Computed values

compound, symmetry, system, theory, remark, result
SrSnO2, P4mm, -, optB88-vdW, doubtful, hole effective mass (harmonic mean over directions) 0.717 m_e
Ti3O, P312, -, GGA-PBEsol, -, enthalpy of formation -1.5 eV atom⁻¹
MgFeO3, R-3, +4.5% biaxial strain in the (0001) plane, r2SCAN+rVV10, -, net spin moment 0.5 μ_B/atom
SnOS, P213, "+3% uniaxial strain along [110], other dimensions held", PET-OMat-S (machine-learned potential), -, strain energy Es 4.902 meV atom⁻¹; uniaxial stress σ (positive in tension) 3.020 GPa